Formula	Space group	Case	Functional	Remark	Calculated minimum vertical band gap [eV]
monoclinic Sb4S4BrI3	Pm	uniaxial ε_[001] = +1%, ε_⊥ = 0	HSE06@PBE	doubtful: the step to a band edge, which was taken from another method's bands, may not hold here	2.253
WSTe	-	atomically thin sheet	DFT-LDA	-	1.528
monoclinic CdZnW2O8	P2	-	HSE06@PBE	-	4.737
GeSi2O6	C222	-0.8% uniaxial strain along [001]	HSE06@PBE	-	6.424
orthorhombic Hf3ZrO8	Amm2	+0.75% isotropic strain within the (001) plane	GGA-PBE	-	4.373
orthorhombic LuNbO4	Cmmm	-	HSE06@PBE	-	4.398
orthorhombic Al3B5N8	Pmm2	at 2 GPa	DFT-LDA	-	3.645
hexagonal Zn2Cl3Br	P-6m2	-	HSE06+D4	-	2.322